Calculated properties

Within CCSD(T)//PBE0-D3(BJ), the gas-phase reaction Co(allyl)(CO)3 → Co(allyl)(CO)2 + CO (remark: a large T1 diagnostic) is found to have a bond dissociation enthalpy at 298 K of 107.9 kJ/mol.
A Zn atom (bonded to 5 O; 3.44 Å from the defect) at interstitial H (charge -1; as H on metal; nearest metals Zn at 1.7 Å, Zn at 1.9 Å, In at 2.5 Å, Zn at 2.6 Å and Zn at 2.7 Å) in amorphous indium-zinc oxide (1:5 In:Zn) was studied in LAK on r²SCAN geometries (remark: such values missed their lab check; a learned potential made the glass; usually not the lowest form at this charge), where its quadrupole coupling C_Q of ⁶⁷Zn equals 20.5 MHz.
the reaction Rh(acac)(CO)2* → Rh(acac)(CO)* + CO* on Rh(111) precovered with 5.1 H per nm² (1.57 nm² cell, acac: acetylacetonate) was studied in harmonic transition-state theory on optB88-vdW//rev-vdW-DF2 (remark: the same calculation in rev-vdW-DF2 missed its lab check on clean surfaces' barriers; may be too fast, as any rise to the separated fragments isn't counted), where its log10 of the forward rate constant in s⁻¹ (200 °C) equals 10.1, its log10 of the forward rate constant in s⁻¹ (300 °C) equals 10.6, its log10 of the forward rate constant in s⁻¹ (400 °C) equals 11.0 and its log10 of the reaction probability per collision from the gas (300 °C, if the layer doesn't block it) equals 0.0.
The etch step CF4(g) → CF3 (on 1 O) + F (on 1 Hf) (CF4 breaking its C-F bond) on amorphous HfO₂ with an unpassivated surface (1.19 nm^2 surface supercell) was studied in ωB97M-V//r²SCAN+rVV10 (remark: not checked against measurements; one patch of a glass that a learned potential made), where its activation barrier (from the adsorbed state) equals 1.87 eV, its transition-state energy (relative to the separated reactants) equals 1.39 eV, its reverse barrier equals 3.54 eV and its overall barrier (largest rise from any state to a later one) equals 1.87 eV.
A pair made of an O vacancy and a N-on-O substitution in β-Ga₂O₃ (charge +2, spin 1/2, on the O site with 4 Ga at a mean 2.01 Å and the O site with 3 Ga at a mean 1.87 Å, about C1 symmetry, nucleus: Ga with 6 O at 1.92 to 2.09 Å, 3.43 Å from the atom with the most spin) was studied in DD-PBE0 on HSE06 geometries (remark: the isotropic part lacks core polarization), where its isotropic ⁶⁹Ga hyperfine coupling a equals -5.99 MHz and its axial ⁶⁹Ga hyperfine coupling b (A∥ = a + 2b) equals 0.39 MHz.
Within DFT (PBEsol), La-substituted SrHfO₃ perovskite (2 La replacing Sr, 1 Sr vacancy, 8-f.u. cell) (stress-free Pm cell, most stable ordering found, pseudocubic frame with a ≤ b ≤ c, single-domain state at 0 K, strain held fixed) (remark: not checked against measurements) is found to have a permittivity between fields of ±1 MV/cm (along b) of 31.5, a polarization induced by 1 MV/cm (along b, in the stiffer sense) of 2.66 μC/cm², an energy density stored at 1 MV/cm (along b, in the stiffer sense) of 1.32 J/cm³, a polarization induced by 1 MV/cm (along b, in the softer sense) of 2.74 μC/cm² and an energy density stored at 1 MV/cm (along b, in the softer sense) of 1.38 J/cm³.
Within HSE06 ΔSCF on r²SCAN+rVV10 geometries, a surface O atom (bonded to H and Si, and to Hf of the adsorbate; level with the adsorbate-free surface's top heavy atom) beside the adsorbed product of the step O-HfCl3* + MeNH2 → O-HfCl2(NHMe)* + HCl (earlier: HfCl4 binds at O-H and loses Cl as HCl) on α-cristobalite SiO2(101) with 4.9 single silanols per nm² (coverage 0.61 per nm²) (remark: its lab check passed, but had no case like this; the product may have lower forms) is found to have a core-level O 1s binding energy (from the vacuum level of the adsorbate-free surface, calibrated to one measured line) of 539.57 eV and a core-level O 1s binding-energy shift (relative to the substrate's own line) of 1.62 eV.
a 6-atom Co cluster on monolayer h-BN (lowest form found, unreacted with the surface) was studied in DFT (PBEsol) (remark: the same calculation in r2SCAN+rVV10 missed its lab check), where its binding energy per atom against isolated adatoms (positive if bound) equals 2.56 eV, its energy to detach one atom as an isolated adatom equals 3.92 eV, its energy per atom relative to the bulk metal equals 2.37 eV, its binding energy per atom against free atoms (positive if bound) equals 3.45 eV, its energy to split into adsorbed clusters of 4 and 2 atoms equals 4.39 eV and its energy to split into adsorbed clusters of 3 and 3 atoms equals 5.54 eV.
Within rev-vdW-DF2, cyclo[C(CH₂CH₃)(SiI₂)CHCHCHCH] on Ru/Si-terminated CsCl-type RuSi(110) (remark: this method missed its lab check) is found to have a formation energy (against CH4(g), SiH4(g), HI(g) and H2(g)) of 3.09 eV.
Within RPBE//rev-vdW-DF2, AlHCl* → AlH* + Cl* on Ir(111) (remark: this method puts whole depositions too far uphill; a bond is so stretched that an adsorbate may be little more than its pieces) is found to have a reaction energy (each species adsorbed separately) of 1.46 eV.
An O atom (bonded to C, and to Ga of the surface) of intact adsorbed CO2 on bare non-crystalline InGaZnO₄ (at a coverage of 0.86/nm²) was studied in HSE06 ΔSCF on r²SCAN+rVV10 geometries (remark: not checked against measurements; one small patch, and a learned potential made the glass; a bond of the surface opens), where its core-level O 1s binding-energy shift (relative to O bonded to C in gaseous CO2) equals -3.30 eV.
Within DFT-LDA, a CuInP2S6-type monolayer of CuInP2S6 in its polar form (the polar form is taken with its dipole pointing up, in an applied vertical field D/ε0, positive upward, atoms held fixed, steps are vacuum above minus below, without the applied field's own drop) (remark: not checked against measurements) is found to have an electrostatic potential step at 2 V/nm of 1432.1 mV.
Sc on Co's site in fluorite-type CoSi2 (Fm-3m) was studied in r2SCAN meta-GGA (remark: not checked against measurements), where its relaxation volume equals 15.9 Å³, its slope of the formation energy with tensile biaxial strain in the (001) plane (minimum over orientations) equals -468 meV/%, its slope of the formation energy with tensile biaxial strain in the (001) plane (maximum over orientations) equals -1 meV/%, its slope of the formation energy with tensile strain under uniaxial stress along [100] (minimum over orientations) equals -146 meV/% and its slope of the formation energy with tensile strain under uniaxial stress along [100] (maximum over orientations) equals 145 meV/%.
atomic F adsorbed on bare NiSi(010), in the setting Pnma, whose b is the shortest axis (surface coverage 0.89 /nm²) was studied in vdW-DF2 (remark: the thin slab distorts; the surface is metastable, as it has a lower form), where its shortest bond from adsorbate F to surface Si equals 1.65 Å.
Ru (hcp) bicrystal with a (30-31) symmetric tilt boundary, rotation axis [1-210] was studied in RPBE (remark: not checked against measurements; a lower structure may exist; may depend on the cell's size), where its work of separation equals 4.04 J/m².
A Ga atom (neighbours O at 1.84, 1.88 and 1.89 Å; H at 1.58 Å; nearest metal Ga at 2.77 Å; 1.58 Å from the defect) at an O vacancy holding one H (charge 0; as H on metal; the missing O was bonded to 1 In and 2 Ga; nearest metals Ga at 1.8 Å, Ga at 2.0 Å, In at 2.1 Å, Ga at 3.6 Å and Ga at 3.6 Å) in amorphous indium-gallium oxide (1:5 In:Ga) was studied in LAK on r²SCAN geometries (remark: a learned potential made the glass; it may ionize in a larger cell; this form is never the stable one in HSE06), where its net s spin on the atom (in its PAW sphere) equals 0.007 electrons, its net p spin on the atom (in its PAW sphere) equals 0.010 electrons and its net d spin on the atom (in its PAW sphere) equals 0.005 electrons.
an O vacancy with added Cl near the interface of amorphous Al2O3 on bixbyite In2O3(001) (0.1 Å into the amorphous Al2O3 from interface 1) was studied in HSE06 hybrid DFT (remark: one site in one model; includes a wider rearrangement of the stack; not checked against measurements), where its binding energy (positive if bound) relative to a free Cl atom (charge +1 before and after) equals 2.25 eV.
gaseous RuOF2 (name: difluorooxoruthenium) was studied in PBE0-D3(BJ)//ωB97X-D3(BJ) (remark: not checked against measurements; a ground state's spin is unsure), where its adiabatic ionization energy equals 10.50 eV.
A Co-on-Si substitution in 4H-SiC (h configuration on the Si sublattice, M(q = 0) = 3 μ_B, M(q = -1) = 4 μ_B, with the q = 0 state metastable) was studied in HSE06 hybrid DFT (remark: the spin is unsure), where its mass-weighted displacement ΔQ between the charge states (0/-1) equals 0.71 amu^½ Å and its largest displacement of an atom between the charge states (0/-1) equals 0.05 Å.
atomic O adsorbed on TiN(111), with a full layer of O in the places of the next N, and H on one O in three (surface coverage 1.08 /nm²) was studied in rev-vdW-DF2 (remark: not checked against measurements; an idealized termination; a bond of the surface opens), where its adsorption energy (negative if bound) equals -6.27 eV and its adsorption energy (against half a free O2 molecule) equals -3.18 eV.
Dicarbonyl(cyclopentadienyl)(ethyl)ruthenium adsorbed on (0001) surface of β-Si₃N₄ with 6.0 OH and 6.0 NH groups per square nanometre (simulation cell cross-section 1.50 nm²) was studied in transition-state theory on HSE06-D3(BJ)//r²SCAN+rVV10 (remark: not checked against measurements; the slab has a lower form), where its Arrhenius activation energy of molecular desorption (250 °C) equals 0.60 eV, its log10 of the rate constant of molecular desorption in s⁻¹ (150 °C) equals 10.4, its log10 of the rate constant of molecular desorption in s⁻¹ (250 °C) equals 11.8 and its log10 of the rate constant of molecular desorption in s⁻¹ (350 °C) equals 12.7.
The etch step *MoCl3 + *Cl → MoCl4(g) (the Mo is an adatom, and takes Cl from the terrace) on Mo(110) + 5.4 Cl nm⁻² (terrace) (1.12 nm^2 surface supercell) was studied in rev-vdW-DF2//r²SCAN+rVV10 (remark: not checked against measurements), where its reaction energy (to the adsorbed product in its lowest form found) equals -0.60 eV.
the dissociative attachment process e + CoS₂ → S + CoS⁻ in the gas phase was studied in r²SCAN-D4//ωB97X-D3(BJ) (remark: not checked against measurements; a ground state's spin is unsure), where its thermochemical threshold energy at 0 K equals 1.21 eV.
substitutional F at the Cu site 1.0 Å below the Al-terminated θ-CuAl₂(001) surface (F displaced from the lattice site after relaxation) was studied in BEEF-vdW on rescaled rev-vdW-DF2 geometries (remark: the same calculation in rev-vdW-DF2 missed its lab check on pure metals), where its substitution energy (F taken from gaseous HF minus ½ H2, Cu returned to solid Cu) equals -0.70 eV and its segregation energy (from the like site 3.5 Å deep, negative if this site is favored) equals -1.53 eV.
wurtzite GaN alloyed with In at 16.7% of the cation sites (zero external stress, random alloy modelled by one Ga₄₀In₈N₄₈ SQS) was studied in HSE06 on r²SCAN+rVV10 geometries (remark: this method missed its lab check), where its calculated band gap (counting any defect levels) equals 2.6 eV.
Within r²SCAN on PBEsol geometries, randomly placed Si atoms on W sites in WSi2 (I4/mmm) (5.8 per 100 lattice sites, or 17% of the W sites) is found to have a density of states at the Fermi level of 0.22 states/(eV atom).
TaCoSi (Pnma) (after r2SCAN structural relaxation, unit cell with b < a < c) was studied in r2SCAN meta-GGA, where its ballistic conductance per area (across the (001) plane) equals 0.130 ×10¹⁵ S/m², its ballistic conductance per area (across the (100) plane) equals 0.113 ×10¹⁵ S/m², its ballistic conductance per area (across the (010) plane) equals 0.165 ×10¹⁵ S/m², its ballistic conductance per area (across the (110) plane) equals 0.154 ×10¹⁵ S/m², its ballistic conductance per area (across the (101) plane) equals 0.122 ×10¹⁵ S/m² and its ballistic conductance per area (across the (011) plane) equals 0.158 ×10¹⁵ S/m².
Within ωB97M-V//ωB97X-D3(BJ), the polar dissociation of an isolated Fe(CO)₃(NH₃) molecule to Fe(CO)₂(NH₃)⁻ and CO⁺ by electron impact (remark: not checked against measurements; a ground state's spin is unsure; spin-contaminated) is found to have a thermochemical threshold energy at 0 K of 15.38 eV.
the gas-phase reaction SiF2I2 → SiF2I + I was studied in a collision-limit estimate on CCSD(T)//PBE0-D3(BJ) with Lindemann falloff (remark: not checked against measurements), where its log10 of an upper bound on the rate constant in s⁻¹ (300 °C, in 100 Pa of N2) equals -12.7.
An O atom (bonded to 4 Zn; 3.85 Å from the defect) at interstitial H (charge +1; as a hydroxyl; nearest metals Zn at 2.3 Å, In at 2.7 Å, Zn at 2.7 Å, Zn at 2.8 Å and In at 2.8 Å) in amorphous indium-zinc oxide (1:3 In:Zn) was studied in HSE06 on r²SCAN geometries (remark: such values missed their lab check; a learned potential made the glass; the sign means little, as η is near 1), where its quadrupole coupling C_Q of ¹⁷O equals 2.12 MHz.
the previously adsorbate-free (110) face of rutile-structure TiO₂ loaded with 3.5 HF per square nanometer (1.15 nm^2 surface supercell) was studied in r²SCAN+rVV10 (remark: a rebuilt layer, which a real surface needn't reach; sensitive to the slab's thickness), where its highest occupied level of the slab's upper half (relative to vacuum) equals -7.76 eV and its lowest unoccupied level of the slab's upper half (relative to vacuum) equals -5.16 eV.
the third transition state in the aqueous cleavage of the Si-O bond of SiF3-OSiH3 (a cluster model of SiO2) by water (helped by NH4⁺) (3 further explicit waters, etchant at 1 mol/L, associative path; at this point: H transfer) was studied in B3LYP-D4/C-PCM, where its Si-O distance (bond to the leaving group) equals 1.823 Å and its magnitude of the imaginary frequency equals 199 cm-1.